Computed values

orthorhombic TaAgO$_{3}$
functional: r2SCAN
volumetric mass density: 9.23 g/cc
formation energy with respect to competing phases: 0 meV per atom
cohesive energy: 6.10 eV per atom
experiment: TaAgO3 (perovskite type): density = 9.244 g/cm³ (X-ray cell volume)

Cs2RbCuO2 [P42/mnm]
functional: r2SCAN+rVV10
volumetric mass density: 4.79 g/cc
formation energy with respect to competing phases: 23 meV per atom
cohesive energy: 3.21 eV per atom

GaZnCuSe$_{3}$ [Cm]
functional: r2SCANh
calculated band gap: 1.10 eV

TmPd6CuSb [F-43m]
functional: r2SCAN
volumetric mass density: 10.64 g/cc
formation energy with respect to competing phases: 313 meV per atom
total DOS at the Fermi energy: 0.49 per eV per atom

VLuGe [I4/mmm]
functional: r2SCAN
magnetic moment per atom: 0.00 Bohr magnetons per atom

Pb$_{2}$OF$_{2}$ [Pnma], gap: HSE06, wavelength: 589, thickness: 500
functional: HSE06 (with PBE's spin-orbit coupling added)
calculated offset of the smallest direct gap above the band gap in the presence of spin-orbit interaction: 0.00 eV

DySI [Pmmn]
functional: rev-vdW-DF2
atomic volume: 33.7 Å^3/atom

PCl3 [Pnma]
functional: HSE06
calculated minimum vertical gap between the valence and conduction bands: 5.02 eV

Cu$_{2}$O$_{2}$HF [Cc]
functional: r2SCAN
atomic volume: 12.4 Å^3/atom

MnNbF6 [P-1]
functional: r2SCAN
formation energy: -3.12 eV per atom

GaKGeS$_{4}$ [Ama2]
functional: r2SCAN
formation energy: -0.92 eV per atom

FeAg$_{2}$O$_{4}$ [Fd$\bar{3}$m]
functional: r2SCAN
magnetic moment per atom: 0.00 Bohr magnetons per atom